Calculated properties

1. KWO₃ (Pm3̄m), species: K O2: r²SCAN mean energy to give off all its K as a solid 2.41 eV per K atom, releasable K content by mass 14.4 %, O₂ removal energy averaged over the entire O₂ content 7.77 eV per molecule, maximum mass loss as O₂ 17.7 %